Task: estimate the DFT (r2SCAN) result for Si-site Al at the Si-core 90° partial (Shockley type, basal plane) in SiC (silicon carbide) in P6_3mc (4H polytype, Burgers vector 1/3⟨1-100⟩, line along ⟨11-20⟩, glide plane (0001), core structure: glide set, with the single-period reconstruction, one defect per 12.3 Å of line) (remark: this method missed its lab check in Si).
Answer: binding energy to the dislocation (positive if they attract, Fermi level 0.51 eV above the valence band) 1.40 eV and binding energy to the dislocation (positive if they attract, Fermi level 2.07 eV above the valence band) 0.45 eV

Q: What does harmonic transition-state theory on r2SCAN+rVV10//rev-vdW-DF2 give for acac dissociation from adsorbed Al(acac)(CH3)2 to Al(CH3)2* + acac* on Ni(111) (acac: acetylacetonate) (remark: the same calculation in rev-vdW-DF2 missed its lab check on barriers; a pose with a barely broken bond is lower; DFT didn't follow the whole path)?
A: The log10 of the forward rate constant in s⁻¹ (200 °C) is 5.4, the log10 of the forward rate constant in s⁻¹ (300 °C) is 6.8 and the log10 of the forward rate constant in s⁻¹ (400 °C) is 7.8.